Calculated properties

Q: What does PET-MAD, in a cluster expansion on structures that the potential relaxed and DFT didn't give for BiBa$_2$Sb$_2$ (Immm, #71) (pair: Bi Sb)?
A: The order–disorder temperature T$_{OD}$ from a cluster expansion (CE) of ML-potential energies is 917 K, the antisite fraction at 1000 K from an MLIP-based cluster expansion is 29.7 % and the ordering energy ΔE$_{ord}$ (CE trained on ML potential energies) is 30 meV/atom.

Task: estimate the PET-MAD, in a cluster expansion on structures that the potential relaxed and DFT didn't result for AlMgY (P-62m, #189) (pair: Al Mg).
Answer: order–disorder temperature T$_{OD}$ from a cluster expansion (CE) of ML-potential energies 2178 K, antisite fraction at 1000 K from an MLIP-based cluster expansion 4.7 % and ordering energy ΔE$_{ord}$ (CE trained on ML potential energies) 102 meV/atom

Task: estimate the PET-MAD, in a cluster expansion on structures that the potential relaxed and DFT didn't result for Al$_5$NaGe (P4/nmm, #129) (pair: Al Ge) (remark: or higher).
Answer: order–disorder temperature T$_{OD}$ from a cluster expansion (CE) of ML-potential energies 4000 K and complete disordering temperature (MLIP-based cluster expansion) 4000 K

Q: What does PET-MAD, in a cluster expansion on structures that the potential relaxed and DFT didn't give for Pd$_2$MgLi (Fm-3m, #225) (pair: Li Mg)?
A: The order–disorder temperature T$_{OD}$ from a cluster expansion (CE) of ML-potential energies is 450 K, the complete disordering temperature (MLIP-based cluster expansion) is 490 K, the antisite fraction at 1000 K from an MLIP-based cluster expansion is 50 % and the ordering energy ΔE$_{ord}$ (CE trained on ML potential energies) is 13 meV/atom.